First-principles data

DFT (r2SCAN) gives the (0001) surface of Cs2HfF6 in P-3m1 (ending in Cs over 3 F) an E_surf of 0.16 J/m^2.

DFT (r2SCAN) predicts that a (011̄2) slab of CrAuS₂ in R3̄m (terminated by S over AuCr) has an E_surf of 0.58 J/m^2.

DFT (r2SCAN) predicts that the (113) surface of Mg2Pd4Ga3 in C2/m (ending in Mg2Pd4Ga3 over Mg2Pd4Ga3) has an E_surf of 1.13 J/m^2.

DFT (r2SCAN) gives a (110) slab of Al₈Mn₄Er in I4/mmm (terminated by half a plane of Mn over 2 Al) an E_surf of 1.79 J/m^2.

DFT (r2SCAN) predicts that a (0001) slab of barium nitride hydride (Ba₂NH) in R3̄m (terminated by half a plane of H over Ba) has an E_surf of 0.48 J/m^2.

r2SCAN+rVV10 predicts that a (010) slab of Al₂InSb₃ in Cc (terminated by InAlSb₂ over Al₂Sb₂) has an E_surf of 0.66 J/m^2.

DFT (r2SCAN) predicts that the (11-20) surface of Mg3MnH7 in P63/mmc (ending in half a plane of H over Mg3MnH3) has an E_surf of 0.70 J/m^2.

DFT (r2SCAN) predicts that the (100) surface of cubic Laves phase YCo2 in Fd-3m (ending in half a plane of Co over Y) has an E_surf of 1.54 J/m^2.

DFT (r2SCAN) gives a (010) slab of HfAl₂O₅ in Cmcm (terminated by 2 O over 2 Al) an E_surf of 1.43 J/m^2.

r2SCAN+rVV10 predicts that a (110) slab of C₁₆H₁₂CoN₆S₂ in C2/c (terminated by S over H and CH₂) has an E_surf of 0.15 J/m^2.

DFT (r2SCAN) gives a (110) slab of barium samarium niobate (Ba₂SmNbO₆) in Fm3̄m (terminated by 2 O over Ba₂SmNbO₂) an E_surf of 1.30 J/m^2.

DFT (r2SCAN) gives a (010) slab of M'-yttrium tantalate (terminated by 2 O over Y) an E_surf of 0.82 J/m^2.

DFT (r2SCAN) predicts that a (0001) slab of cadmium metagermanate ilmenite (terminated by Cd over 3 O) has an E_surf of 0.74 J/m^2.

r2SCAN+rVV10 gives a (170) slab of Zn₃SrBa in Cmcm (terminated by Zn over BaZn) an E_surf of 0.68 J/m^2.

DFT (r2SCAN) predicts that the (110) surface of pyrite-type SiP2 in Pa-3 (ending in P over Si2P2) has an E_surf of 1.12 J/m^2.

DFT (r2SCAN) gives the (001) surface of Sr9Cu2Zn4O14 in C2/m (ending in Zn over O) an E_surf of 0.92 J/m^2.

DFT (r2SCAN) gives the (010) surface of Fe3Pd2Pt in Cmmm (ending in FePd over FePt) an E_surf of 1.99 J/m^2.

r2SCAN+rVV10 predicts that a (210) slab of PrNaTe₂ in Fd3̄m (terminated by PrNaTe2 over PrNaTe2) has an E_surf of 0.62 J/m^2.

DFT (r2SCAN) predicts that the (100) surface of ZnSnP2 in P-4m2 (ending in half a plane of SnP over ZnP) has an E_surf of 0.94 J/m^2.

DFT (r2SCAN) predicts that a (001) slab of PtCo in Pmma (terminated by Co over Pt) has an E_surf of 1.95 J/m^2.

r2SCAN+rVV10 predicts that the (0001) surface of Sr5As3H in P63/mcm (ending in half a plane of Sr2H over Sr3As3) has an E_surf of 0.69 J/m^2.

DFT (r2SCAN) predicts that the (100) surface of TmNi4Cd in F-43m (ending in half a plane of Cd over 2 Ni) has an E_surf of 1.98 J/m^2.

DFT (r2SCAN) predicts that a (110) slab of germanium disulfide (GeS₂) in I4̄2d (terminated by half a plane of Ge over S) has an E_surf of 0.49 J/m^2.

DFT (r2SCAN) gives the (10-1) surface of WNi4P16 in C2/c (ending in P over Ni and 3 P) an E_surf of 0.81 J/m^2.